wurtzite SiC, (112̄0) in-plane biaxial strain of +1.5%, no out-of-plane cell relaxation
functional: r²SCAN
energy difference ΔE with respect to the unstrained lattice: 8.429 meV atom⁻¹
average in-plane stress (tensile positive): 8.548 GPa

Ga₃InTe₃Se (space group #156), +0.75% (0001) biaxial strain
functional: rVV10
energy difference ΔE with respect to the unstrained lattice: 0.692 meV atom⁻¹
average in-plane stress (tensile positive): 0.482 GPa

GaAlIn₄P₂As₄ (space group #8), +0.75% (001) biaxial strain
functional: GGA-PBEsol
energy difference ΔE with respect to the unstrained lattice: 1.187 meV atom⁻¹
average in-plane stress (tensile positive): 0.987 GPa

ordered Ga₀.₅Al₀.₅N (space group #160), uniaxial strain ∥ [112̄0]: -0.5%
functional: GGA-PBEsol
energy difference ΔE with respect to the unstrained lattice: 0.268 meV atom⁻¹
uniaxial normal stress (compression negative): -1.494 GPa

B3 BeSe, under +3.38% shear between [001] and [110]
functional: WC
energy difference ΔE with respect to the unstrained lattice: 4.016 meV atom⁻¹
τ_shear: 2.236 GPa

Sn₂Mg₂Se₃Te (space group #8), -1% (100) biaxial strain
functional: r²SCAN
energy difference ΔE with respect to the unstrained lattice: 1.160 meV atom⁻¹
average in-plane stress (tensile positive): -0.730 GPa

chalcopyrite CuAlS2 (space group I-42d), +1% uniaxial strain along [001]
functional: PET-MAD-S 1.6 (machine-learned potential)
energy difference ΔE with respect to the unstrained lattice: 0.328 meV atom⁻¹
uniaxial normal stress (compression negative): 0.568 GPa

In₄TeSe₂S (space group #8), (100) in-plane biaxial strain of -4.5%, no out-of-plane cell relaxation
functional: r²SCAN+D3(BJ)
energy difference ΔE with respect to the unstrained lattice: 38.24 meV atom⁻¹
average in-plane stress (tensile positive): -4.920 GPa

ZnMnLa₆N₂ (space group #139), (110) in-plane biaxial strain of +2.4%, no out-of-plane cell relaxation
functional: MACE-MPA-0 (machine-learned potential)
energy difference ΔE with respect to the unstrained lattice: 10.18 meV atom⁻¹
average in-plane stress (tensile positive): 2.615 GPa

SnSrO₃ (space group #74), under +2.25% shear between [001] and [100]
functional: GGA-PBEsol
energy difference ΔE with respect to the unstrained lattice: 1.098 meV atom⁻¹
τ_shear: 1.208 GPa

ordered Mg₀.₂₅Hg₀.₇₅S (space group #156), under +4.5% shear between [11̄00] and [0001]
functional: MACE-MPA-0 (machine-learned potential)
energy difference ΔE with respect to the unstrained lattice: 1.997 meV atom⁻¹
τ_shear: 0.552 GPa

InS (space group #58), (010) in-plane biaxial strain of -4.5%, no out-of-plane cell relaxation
functional: r²SCAN
energy difference ΔE with respect to the unstrained lattice: 23.18 meV atom⁻¹
average in-plane stress (tensile positive): -3.702 GPa